First-principles data

| formula | case | method | remark | result |
|---|---|---|---|---|
| solid C4H16B2N2 (SMILES C[N+]1(C)[BH2-][N+](C)(C)[BH2-]1) | molecular crystal, space group P-1, 1 formula unit per primitive cell | r2SCAN+rVV10//rev-vdW-DF2 | the same calculation in rev-vdW-DF2 missed its lab check on differences between like compounds; melting and decomposition are ignored | log10 vapour pressure (Pa) at -25 °C -0.1; log10 vapour pressure (Pa) at 25 °C 2.4; log10 vapour pressure (Pa) at 75 °C 4.1; subl. temp. (VP = 1 mmHg) 292 K |
| the gas-phase dissociative ionization e⁻ + Hf(CH2Ph)Cl3 → HfCl3 + CH2Ph⁺ + 2 e⁻ | - | B2GP-PLYP-D3(BJ)//ωB97X-D3(BJ) | not checked against measurements | thermochemical reaction threshold ΔE(0 K) 10.27 eV |
| initially bare Cu(100), after adsorbing 7.9 I per nm² | 1.01 nm² cell | rev-vdW-DF2//r2SCAN+rVV10 | a rebuilt layer, which a real surface needn't reach; r2SCAN+rVV10 missed its lab check on level shifts | electronic work function 5.10 eV; ΔWF vs. unmodified surface 0.34 eV |
| free-standing (10-11) film of 3 cation layers cut from hexagonal (P-3m1) La2O3 | indexed on a 3.9 × 3.9 × 6.1 Å cell, bare | r2SCAN+rVV10 | not checked against measurements; the film left that phase as it relaxed, and what it became depends on the search | slab energy in excess of the bulk crystal divided by the total area of both surfaces 1.386 J/m2; energy relative to the bulk hexagonal (P-3m1) phase 788.9 meV per cation; magnitude of the vacuum potential step across the slab 0.78 eV |
| surface reaction SiBr(ads) → Br(ads) + Si(ads) on Si-terminated t-WSi2(112), t = tetragonal | - | harmonic transition-state theory on RPBE//rev-vdW-DF2 | - | log10 of the rate constant of the forward reaction in s⁻¹ at 200 °C 9.9; log10 of the rate constant of the forward reaction in s⁻¹ at 300 °C 10.4; log10 of the rate constant of the forward reaction in s⁻¹ at 400 °C 10.7; log10 of the site-normalized backward rate constant in s⁻¹ at unit coverages, 300 °C 4.7 |
| c-BN | (v_N + v_B) complex, charge +2, spin 1, about C3v symmetry, nucleus: B with 4 N at 1.56 to 1.57 Å, 2.9 Å from the atom with the most spin, mean of 6 alike | HSE06 | - | ¹¹B quadrupolar coupling constant CQ -0.09 MHz; Voronoi spin population of the atom -0.002 electrons; spin-up minus spin-down p occupation in the atom's PAW sphere -0.001 electrons |
| Si-Si bond cleavage in Si(SiH3)2(OH)-SiH3 (a cluster model of silicon) by HF2⁻ in aqueous solution | 4 further explicit waters, etchant at 1 mol/L, an alternative to the lowest path found, associative path | ωB97M-V/C-PCM//B3LYP-D4 | this method missed its lab check | effective activation Gibbs energy at 25 °C (maximum rise above the lowest preceding minimum, reactants included) 79.8 kJ mol⁻¹ |
| the gas-phase reaction TaCp(CO)4 → TaCp(CO)3 + CO | - | a collision-limit estimate on r2SCAN-D4//PBE0-D3(BJ) with Lindemann falloff | not checked against measurements; a ground state's spin is unsure; the products need a change of spin | log₁₀ kub (s⁻¹), upper bound at T = 300 °C and p(N2) = 100 Pa -2.2 |
| aluminum-doped HfO2, antipolar orthorhombic phase (Pbca), 18.8% of cation sites doped, 4.69% of oxygen sites vacant as compensation | stress-free, one quasi-random Hf26Al6O61 cell | LDA | not checked against measurements; the polar phase is strongly distorted | energy difference from the polar Pca2_1 phase, E − E(Pca2_1) -11.1 meV per formula unit |
| bare Ru(0001) surface | reaction [C4H9S]* + Ru(PhEt)(Et-chd) → [C4H9S]Ru(PhEt)* + Et-chd (Ru(PhEt)(Et-chd) = (1-ethyl-1,4-cyclohexadiene)(ethylbenzene)ruthenium) at a full inhibitor layer of butanethiol (bound by BuSH → C4H9S* + ½ H2; 5.7 per nm²), less one molecule per cell,, 1.57 nm² cell | optB88-vdW//r2SCAN+rVV10 | not checked against measurements; a structure isn't fully relaxed; from a constrained structure, not a true saddle; its electronic state is in doubt | apparent barrier (transition state vs. separated reactants) 4.18 eV; activation barrier from the adsorbed state 5.24 eV |
| two-quintuple-layer α-In2Se3 slab (tetrahedral sides adjoining the van der Waals gap) during interlayer slip from AcBbA-BcCaB to AcBbA-CaAbC | sites lettered from the bottom, anions in capitals | optB86b-vdW | the same calculation in r2SCAN+rVV10 missed its lab check; a layer's own planes slip at some shifts, so it may keep its form only by symmetry; sensitive to the choice of valence shells | shear domain wall width (Frenkel-Kontorova model) 3.42 nm |
| wz-AlN with a cation-site In concentration of 25% | stress-free, one quasi-random Al36In12N48 cell, single domain | r2SCAN+rVV10 | - | clamped-ion e33 -0.55 C/m²; e33 − e33^(0), with e33^(0) the clamped-ion term 1.91 C/m²; C33 (clamped-ion) 435 GPa |